Calculated properties

HSE06 predicts that triclinic Zr$_7$Ca$_2$O$_{16}$ [P1, triclinic] has a computed band gap E$_g$ of 5.37 eV.